Relaxed structures from a DFT study of the reaction O-H* + O-Zr(NMe2)3* → (O)2Zr(NMe2)2* + HNMe2 (later ligand exchange; following O-H* + Zr(NMe2)4 → O-Zr(NMe2)3* + HNMe2; the grafted Zr is bonded to one O and two OH of the surface) on hydroxylated hexagonal La2O3(0001), with 10.0 OH per nm²

They can include metastable forms and reference structures, such as a clean host or a free molecule. Learned potentials proposed many of the starting structures, and made any amorphous part.

A slab (C4H22La36N2O60Zr), relaxed in r2SCAN+rVV10 with the first 45 atoms held:
125
Lattice="11.7859 0 0 -5.893 10.2069 0 0 0 30" pbc="T T F"
O 1.963 1.134 6
O 5.891 1.134 6
O 9.82 1.134 6
O -0.001 4.536 6
O 3.927 4.536 6
O 7.856 4.536 6
O -1.966 7.938 6
O 1.963 7.938 6
O 5.891 7.938 6
La -0.001 2.267 6.603
La 3.928 2.267 6.603
La 7.856 2.267 6.603
La -1.965 5.67 6.603
La 1.963 5.67 6.603
La 5.892 5.67 6.603
La -3.93 9.072 6.603
La -0.001 9.072 6.603
La 3.928 9.072 6.603
O 3.926 0 8.106
O 7.855 0 8.106
O 11.784 0 8.106
O 1.962 3.402 8.106
O 5.891 3.402 8.106
O 9.82 3.402 8.106
O -0.002 6.805 8.106
O 3.926 6.805 8.106
O 7.855 6.805 8.106
La 1.96 1.131 9.585
La 5.888 1.131 9.585
La 9.817 1.131 9.585
La -0.005 4.533 9.585
La 3.924 4.533 9.585
La 7.853 4.533 9.585
La -1.969 7.936 9.585
La 1.96 7.936 9.585
La 5.888 7.936 9.585
O -0.004 2.265 10.241
O 3.924 2.265 10.241
O 7.853 2.265 10.241
O -1.968 5.668 10.241
O 1.96 5.668 10.241
O 5.889 5.668 10.241
O -3.933 9.07 10.241
O -0.004 9.07 10.241
O 3.924 9.07 10.241
O 5.88 1.031 12.006
O 1.899 1.183 12.039
O 9.881 1.19 12.033
O 5.902 7.948 11.954
O 3.988 4.568 12.095
O 7.779 4.567 12.096
O -1.939 7.874 12.14
O -0.007 4.567 12.229
O 1.933 7.882 12.171
La 3.926 2.213 12.685
La 7.839 2.206 12.676
La 5.88 5.8 12.745
La -0.011 9.055 12.667
La 4.004 9.123 12.715
La -0.002 2.252 12.796
La -2.064 5.615 12.756
La 2.043 5.608 12.766
La -3.98 9.111 12.752
O 5.932 9.998 14.211
O 5.89 2.703 14.253
O 2.56 3.22 14.327
O 9.15 3.197 14.342
O -4.078 7.227 14.329
O 4.1 7.251 14.26
O 8.173 0.127 14.395
O 3.589 0.154 14.426
H 5.861 3.593 14.686
O -0.033 8.613 14.998
O -1.752 5.777 15.146
O 5.855 5.155 15.236
O 1.697 5.837 15.174
O -0.042 2.497 15.327
La 1.947 1.369 15.721
La 2.191 8.071 15.701
La 5.885 0.709 15.82
La 9.762 1.398 15.775
La 5.882 7.779 15.8
La 3.678 4.611 15.903
La 8.033 4.591 15.868
La -2.13 7.96 15.864
La -0.032 4.753 16.325
O 4.203 2.267 16.749
O 7.501 2.308 16.766
O 4.299 9.438 16.799
O -4.162 9.426 16.895
O 3.906 6.642 17.168
O 7.825 6.61 17.254
O -1.903 3.545 17.402
O 1.845 3.545 17.403
O 1.365 9.604 17.413
O -0.334 6.919 17.503
O -1.314 9.654 17.593
H 7.623 2.062 17.689
H 4.103 2.207 17.704
H 3.917 9.24 17.662
H -4.25 9.097 17.794
H 3.396 6.892 17.967
H -2.112 9.917 18.056
H 7.932 6.62 18.21
H 2.044 3.495 18.341
H 9.648 3.48 18.331
Zr 0.297 8.418 18.582
H 1.272 5.479 19.427
N 2.073 7.412 19.361
H 3.023 9.257 19.676
H 3.015 5.543 19.76
C 2.055 6.074 19.909
H 4.08 7.853 19.938
H 4.906 0.759 20.056
C 3.047 8.23 20.057
N -0.676 8.924 20.391
C -1.223 10.191 20.793
H -2.325 10.162 20.904
H 1.861 6.062 20.995
H -0.55 6.928 21.027
H 2.856 8.283 21.142
C -0.94 7.895 21.367
H -2.02 7.763 21.557
H 5.066 0.329 21.763
H -0.47 8.104 22.342

A slab (C4H22La36N2O60Zr), relaxed in r2SCAN+rVV10 with the first 45 atoms held:
125
Lattice="11.7859 0 0 -5.893 10.2069 0 0 0 30" pbc="T T F"
O 1.963 1.134 6
O 5.891 1.134 6
O 9.82 1.134 6
O -0.001 4.536 6
O 3.927 4.536 6
O 7.856 4.536 6
O -1.966 7.938 6
O 1.963 7.938 6
O 5.891 7.938 6
La -0.001 2.267 6.603
La 3.928 2.267 6.603
La 7.856 2.267 6.603
La -1.965 5.67 6.603
La 1.963 5.67 6.603
La 5.892 5.67 6.603
La -3.93 9.072 6.603
La -0.001 9.072 6.603
La 3.928 9.072 6.603
O 3.926 0 8.106
O 7.855 0 8.106
O 11.784 0 8.106
O 1.962 3.402 8.106
O 5.891 3.402 8.106
O 9.82 3.402 8.106
O -0.002 6.805 8.106
O 3.926 6.805 8.106
O 7.855 6.805 8.106
La 1.96 1.131 9.585
La 5.888 1.131 9.585
La 9.817 1.131 9.585
La -0.005 4.533 9.585
La 3.924 4.533 9.585
La 7.853 4.533 9.585
La -1.969 7.936 9.585
La 1.96 7.936 9.585
La 5.888 7.936 9.585
O -0.004 2.265 10.241
O 3.924 2.265 10.241
O 7.853 2.265 10.241
O -1.968 5.668 10.241
O 1.96 5.668 10.241
O 5.889 5.668 10.241
O -3.933 9.07 10.241
O -0.004 9.07 10.241
O 3.924 9.07 10.241
O 5.879 1.033 12.005
O 1.902 1.183 12.035
O 9.878 1.191 12.03
O 5.901 7.948 11.953
O 3.99 4.565 12.098
O 7.778 4.566 12.098
O -1.938 7.875 12.146
O -0.007 4.565 12.233
O 1.932 7.884 12.172
La 3.926 2.212 12.687
La 7.839 2.205 12.678
La 5.881 5.801 12.744
La -3.982 9.113 12.749
La -0.011 9.059 12.668
La 4.005 9.125 12.718
La -0.003 2.243 12.8
La -2.062 5.613 12.753
La 2.043 5.609 12.761
O 5.931 10.02 14.187
O 5.888 2.696 14.263
O 2.554 3.216 14.329
O 9.158 3.199 14.341
O -4.082 7.226 14.33
O 4.101 7.249 14.26
O 3.58 0.147 14.429
O 8.175 0.135 14.398
H 5.863 3.586 14.694
O -0.031 8.636 15.003
O -1.75 5.787 15.143
O 5.859 5.153 15.242
O 1.702 5.841 15.164
O -0.041 2.494 15.343
La 1.946 1.363 15.723
La 2.187 8.073 15.705
La 5.893 0.71 15.843
La 9.758 1.401 15.781
La 5.88 7.767 15.806
La -2.136 7.973 15.849
La 3.678 4.612 15.895
La 8.04 4.597 15.866
La -0.026 4.752 16.309
O 4.188 2.251 16.761
O 7.504 2.322 16.775
O 4.298 9.429 16.774
O -4.186 9.413 16.864
O 3.908 6.634 17.173
O 7.838 6.614 17.262
O -1.899 3.564 17.405
O 1.862 3.59 17.423
O 1.391 9.626 17.424
O -0.272 6.937 17.467
H 3.914 9.245 17.64
O -1.329 9.599 17.608
H 7.628 2.068 17.697
H 4.06 2.266 17.715
H -4.185 9.084 17.768
H 3.413 6.903 17.974
H -2.02 9.999 18.14
H 7.897 6.602 18.221
H 9.653 3.509 18.335
H 2.01 3.576 18.373
Zr 0.321 8.411 18.584
N 2.156 7.55 19.386
H 1.261 5.666 19.597
H 3.196 9.361 19.565
H -2.506 8.025 19.713
H 4.214 7.922 19.812
H 3.012 5.664 19.886
C 2.083 6.25 20.023
C 3.207 8.347 19.981
N -0.684 8.784 20.414
C -2.098 8.573 20.572
H -2.67 9.519 20.662
H 1.911 6.321 21.11
H 3.097 8.445 21.075
H 0.955 9.626 21.408
H -2.34 7.984 21.473
C -0.116 9.456 21.555
H 5.309 0.232 21.747
H -0.227 8.871 22.483

A slab (C4H22La36N2O60Zr), relaxed in r2SCAN+rVV10 with the first 45 atoms held:
125
Lattice="11.7859 0 0 -5.893 10.2069 0 0 0 30" pbc="T T F"
O 1.963 1.134 6
O 5.891 1.134 6
O 9.82 1.134 6
O -0.001 4.536 6
O 3.927 4.536 6
O 7.856 4.536 6
O -1.966 7.938 6
O 1.963 7.938 6
O 5.891 7.938 6
La -0.001 2.267 6.603
La 3.928 2.267 6.603
La 7.856 2.267 6.603
La -1.965 5.67 6.603
La 1.963 5.67 6.603
La 5.892 5.67 6.603
La -3.93 9.072 6.603
La -0.001 9.072 6.603
La 3.928 9.072 6.603
O 3.926 0 8.106
O 7.855 0 8.106
O 11.784 0 8.106
O 1.962 3.402 8.106
O 5.891 3.402 8.106
O 9.82 3.402 8.106
O -0.002 6.805 8.106
O 3.926 6.805 8.106
O 7.855 6.805 8.106
La 1.96 1.131 9.585
La 5.888 1.131 9.585
La 9.817 1.131 9.585
La -0.005 4.533 9.585
La 3.924 4.533 9.585
La 7.853 4.533 9.585
La -1.969 7.936 9.585
La 1.96 7.936 9.585
La 5.888 7.936 9.585
O -0.004 2.265 10.241
O 3.924 2.265 10.241
O 7.853 2.265 10.241
O -1.968 5.668 10.241
O 1.96 5.668 10.241
O 5.889 5.668 10.241
O -3.933 9.07 10.241
O -0.004 9.07 10.241
O 3.924 9.07 10.241
O 5.88 1.033 12.005
O 1.904 1.183 12.032
O 9.876 1.192 12.029
O 5.901 7.948 11.953
O 3.99 4.565 12.098
O 7.778 4.566 12.098
O -1.937 7.874 12.147
O -0.007 4.564 12.229
O 1.932 7.884 12.171
La 3.926 2.212 12.687
La 7.839 2.206 12.677
La 5.881 5.802 12.745
La -0.011 9.058 12.667
La 4.006 9.126 12.718
La -0.002 2.241 12.8
La -2.062 5.612 12.754
La 2.043 5.609 12.759
La -3.984 9.114 12.75
O 5.929 10.033 14.174
O 5.889 2.695 14.264
O 2.555 3.215 14.329
O 9.16 3.198 14.341
O -4.084 7.226 14.33
O 4.102 7.249 14.261
O 3.58 0.148 14.43
O 8.176 0.134 14.398
H 5.864 3.584 14.696
O -0.031 8.636 15.004
O -1.75 5.786 15.143
O 5.858 5.153 15.244
O 1.701 5.839 15.161
O -0.039 2.495 15.346
La 1.948 1.364 15.727
La 2.188 8.072 15.703
La 5.894 0.709 15.842
La 9.76 1.4 15.779
La 5.879 7.758 15.813
La -2.137 7.973 15.849
La 3.676 4.611 15.895
La 8.041 4.595 15.867
La -0.025 4.752 16.31
O 4.188 2.25 16.761
O 7.502 2.323 16.772
O 4.3 9.427 16.77
O -4.192 9.409 16.857
O 3.905 6.633 17.173
O 7.835 6.609 17.262
O -1.899 3.562 17.404
O 1.863 3.59 17.425
O 1.392 9.626 17.424
O -0.269 6.937 17.467
H 3.92 9.244 17.638
O -1.33 9.597 17.607
H 7.628 2.071 17.694
H 4.06 2.269 17.714
H -4.181 9.098 17.767
H 3.409 6.904 17.975
H 7.897 6.609 18.221
H -2.006 10.005 18.152
H 9.653 3.503 18.333
H 2.012 3.582 18.374
Zr 0.325 8.41 18.584
N 2.164 7.553 19.385
H 1.282 5.663 19.605
H 3.192 9.372 19.556
H -2.503 8.023 19.715
H 4.22 7.941 19.806
H 3.032 5.679 19.905
C 2.097 6.258 20.031
C 3.21 8.36 19.975
N -0.684 8.794 20.41
C -2.097 8.579 20.569
H -2.671 9.526 20.648
H 1.917 6.336 21.116
H 3.1 8.462 21.069
H 0.949 9.658 21.397
H -2.339 8 21.476
C -0.121 9.481 21.544
H 5.296 0.255 21.725
H -0.228 8.905 22.478

A slab (C4H22La36N2O60Zr), relaxed in r2SCAN+rVV10 with the first 45 atoms held:
125
Lattice="11.7859 0 0 -5.893 10.2069 0 0 0 30" pbc="T T F"
O 1.963 1.134 6
O 5.892 1.134 6
O 9.82 1.134 6
O -0.001 4.536 6
O 3.927 4.536 6
O 7.856 4.536 6
O -1.966 7.938 6
O 1.963 7.938 6
O 5.892 7.938 6
La -0.001 2.267 6.603
La 3.928 2.267 6.603
La 7.856 2.267 6.603
La -1.965 5.67 6.603
La 1.963 5.67 6.603
La 5.892 5.67 6.603
La -3.93 9.072 6.603
La -0.001 9.072 6.603
La 3.928 9.072 6.603
O 3.926 0 8.106
O 7.855 0 8.106
O 11.784 0 8.106
O 1.962 3.402 8.106
O 5.891 3.402 8.106
O 9.82 3.402 8.106
O -0.002 6.805 8.106
O 3.926 6.805 8.106
O 7.855 6.805 8.106
La 1.96 1.131 9.585
La 5.888 1.131 9.585
La 9.817 1.131 9.585
La -0.005 4.533 9.585
La 3.924 4.533 9.585
La 7.853 4.533 9.585
La -1.969 7.936 9.585
La 1.96 7.936 9.585
La 5.888 7.936 9.585
O -0.004 2.265 10.241
O 3.924 2.265 10.241
O 7.853 2.265 10.241
O -1.968 5.668 10.241
O 1.96 5.668 10.241
O 5.889 5.668 10.241
O -3.933 9.07 10.241
O -0.004 9.07 10.241
O 3.924 9.07 10.241
O 5.88 1.032 12.007
O 1.899 1.182 12.038
O 9.88 1.192 12.03
O 5.903 7.948 11.953
O 3.988 4.566 12.094
O 7.78 4.567 12.097
O -1.94 7.876 12.141
O -0.007 4.565 12.23
O 1.932 7.883 12.171
La 3.926 2.213 12.686
La 7.84 2.206 12.676
La 5.88 5.8 12.743
La -0.013 9.056 12.666
La 4.005 9.124 12.716
La -0.003 2.249 12.798
La -2.062 5.616 12.755
La 2.044 5.61 12.764
La -3.982 9.112 12.751
O 5.921 10.002 14.2
O 5.892 2.705 14.253
O 2.562 3.218 14.331
O 9.157 3.196 14.341
O -4.077 7.228 14.331
O 4.098 7.249 14.257
O 8.172 0.13 14.396
O 3.591 0.157 14.428
H 5.862 3.594 14.687
O -0.034 8.616 15
O -1.749 5.779 15.146
O 5.856 5.158 15.238
O 1.699 5.837 15.172
O -0.038 2.492 15.335
La 1.954 1.37 15.729
La 2.189 8.07 15.7
La 5.887 0.71 15.819
La 9.762 1.397 15.775
La 5.879 7.775 15.799
La 3.68 4.613 15.904
La 8.036 4.592 15.865
La -2.13 7.962 15.863
La -0.029 4.752 16.323
O 4.205 2.268 16.755
O 7.502 2.312 16.764
O 4.297 9.435 16.795
O -4.169 9.418 16.88
O 3.909 6.642 17.167
O 7.829 6.611 17.258
O -1.906 3.554 17.402
O 1.848 3.551 17.409
O 1.368 9.612 17.411
O -0.312 6.92 17.501
O -1.314 9.649 17.594
H 7.624 2.07 17.688
H 4.107 2.213 17.71
H 3.921 9.239 17.661
H -4.23 9.07 17.775
H 3.397 6.899 17.965
H -2.087 9.918 18.094
H 7.913 6.606 18.216
H 2.046 3.504 18.348
H 9.658 3.499 18.335
Zr 0.307 8.423 18.58
H 1.304 5.494 19.435
N 2.095 7.43 19.355
H 3.032 9.284 19.663
H 3.045 5.571 19.777
C 2.081 6.097 19.915
H 4.1 7.888 19.926
C 3.064 8.257 20.047
H 4.933 0.766 20.06
N -0.67 8.929 20.389
C -1.181 10.205 20.809
H 1.882 6.095 21.001
H -0.579 6.926 21
H -2.277 10.194 20.962
H 2.876 8.313 21.132
C -0.947 7.895 21.355
H -2.028 7.781 21.552
H 5.152 0.341 21.761
H -0.466 8.082 22.329

A slab (C4H22La36N2O60Zr), relaxed in r2SCAN+rVV10 with the first 45 atoms held:
125
Lattice="11.7859 0 0 -5.893 10.2069 0 0 0 30" pbc="T T F"
O 1.963 1.134 6
O 5.892 1.134 6
O 9.82 1.134 6
O -0.001 4.536 6
O 3.927 4.536 6
O 7.856 4.536 6
O -1.966 7.938 6
O 1.963 7.938 6
O 5.892 7.938 6
La -0.001 2.267 6.603
La 3.928 2.267 6.603
La 7.856 2.267 6.603
La -1.965 5.67 6.603
La 1.963 5.67 6.603
La 5.892 5.67 6.603
La -3.93 9.072 6.603
La -0.001 9.072 6.603
La 3.928 9.072 6.603
O 3.926 0 8.106
O 7.855 0 8.106
O 11.784 0 8.106
O 1.962 3.402 8.106
O 5.891 3.402 8.106
O 9.82 3.402 8.106
O -0.002 6.805 8.106
O 3.926 6.805 8.106
O 7.855 6.805 8.106
La 1.96 1.131 9.585
La 5.888 1.131 9.585
La 9.817 1.131 9.585
La -0.005 4.533 9.585
La 3.924 4.533 9.585
La 7.853 4.533 9.585
La -1.969 7.936 9.585
La 1.96 7.936 9.585
La 5.888 7.936 9.585
O -0.004 2.265 10.241
O 3.924 2.265 10.241
O 7.853 2.265 10.241
O -1.968 5.668 10.241
O 1.96 5.668 10.241
O 5.889 5.668 10.241
O -3.933 9.07 10.241
O -0.004 9.07 10.241
O 3.924 9.07 10.241
O 5.88 1.031 12.007
O 1.9 1.184 12.038
O 9.879 1.19 12.03
O 5.903 7.949 11.954
O 3.989 4.568 12.094
O 7.78 4.567 12.097
O -1.941 7.875 12.142
O -0.008 4.566 12.228
O 1.932 7.881 12.173
La 3.927 2.213 12.686
La 7.839 2.206 12.675
La 5.88 5.8 12.744
La -0.012 9.054 12.667
La 4.004 9.124 12.715
La -0.003 2.249 12.796
La -2.062 5.615 12.756
La 2.043 5.606 12.765
La -3.981 9.114 12.753
O 5.918 10.015 14.2
O 5.893 2.705 14.255
O 2.564 3.223 14.327
O 9.156 3.193 14.34
O -4.082 7.237 14.332
O 4.102 7.246 14.261
O 8.174 0.122 14.393
O 3.588 0.16 14.427
H 5.861 3.594 14.688
O -0.038 8.613 14.999
O -1.756 5.775 15.148
O 5.858 5.156 15.24
O 1.694 5.838 15.173
O -0.035 2.502 15.33
La 1.952 1.375 15.725
La 2.188 8.072 15.698
La 5.885 0.708 15.82
La 9.772 1.392 15.767
La 5.88 7.77 15.805
La 3.679 4.615 15.901
La 8.035 4.58 15.872
La -2.135 7.958 15.866
La -0.032 4.754 16.327
O 4.206 2.27 16.749
O 7.508 2.298 16.766
O 4.3 9.435 16.799
O -4.166 9.424 16.889
O 3.902 6.643 17.171
O 7.82 6.603 17.253
O -1.902 3.542 17.402
O 1.847 3.548 17.405
O 1.363 9.599 17.413
O -0.341 6.918 17.504
O -1.315 9.654 17.594
H 7.634 2.046 17.687
H 4.108 2.211 17.705
H 3.917 9.236 17.661
H -4.26 9.109 17.793
H 3.39 6.892 17.97
H -2.112 9.916 18.062
H 7.93 6.621 18.208
H 2.05 3.504 18.343
H 9.651 3.475 18.331
Zr 0.294 8.416 18.583
H 1.271 5.477 19.435
N 2.069 7.41 19.366
H 3.019 9.257 19.675
H 3.015 5.544 19.764
C 2.054 6.073 19.915
H 4.077 7.854 19.935
H 4.868 0.751 20.061
C 3.044 8.23 20.058
N -0.684 8.921 20.391
C -1.243 10.18 20.8
H -2.343 10.136 20.923
H 1.863 6.061 21.002
H -0.533 6.925 21.02
H 2.857 8.285 21.143
C -0.933 7.885 21.364
H -2.01 7.74 21.558
H 5.052 0.322 21.766
H -0.462 8.097 22.339
